Computed values

nitrogen substituting for oxygen in amorphous gallium zinc oxide with Ga:Zn = 1:2, at an O site with original bond lengths of 1.86 and 1.88 Å (Ga–O) and 1.96 Å (Zn–O), E_F at the CBM, relative to ½N2 and ½O2 | DD-PBE0 (remark: a learned potential made the glass; not checked against measurements, and a related check on crystals missed; one site in one model) | energy of formation for charge state +1: 6.64 eV | energy of formation for charge state -1: 2.76 eV